Computed values

| Compound | Space group | Case | Method | Remark | Volume [Å³/atom] |
|---|---|---|---|---|---|
| CuTa | Pnma | - | rev-vdW-DF2 | - | 15.0 |
| In7N3Sb4 | R3 | at 2 gigapascals | HISS+SOC | - | 23.4 |
| Sr2AlNbO6 | Fm-3m | +1% biaxial strain in the (001) plane | r2SCAN | - | 12.0 |
| CsGeSbI6 | P312 | at 3 gigapascals | r2SCAN | - | 41.3 |
| ScSbSe | P4/nmm | under uniaxial strain of +4.5% in the [001] direction | HISS+SOC | - | 24.8 |
| PtZr6Sb2 | P-62m | - | SevenNet-l3i5 (machine-learned potential) | - | 22.3 |
| Be6S5O | P31m | +1.6% biaxial strain in the (0001) plane | PET-MAD-S 1.6 (machine-learned potential) | - | 13.3 |
| IrCdLiH6 | F-43m | - | revTPSS | - | 8.6 |
| ordered Zn0.75Hg0.25S0.75Se0.25 | Pm | - | r2SCAN+D4 | - | 21.5 |
| Zn2STe | I-42d | - | PET-OMAD-S (machine-learned potential) | - | 23.2 |
| Cu3YSb2 | P-3m1 | - | HSE06 | - | 19.3 |
| RhIrMnW | I-4m2 | - | PBEsol | not the ground state | 13.6 |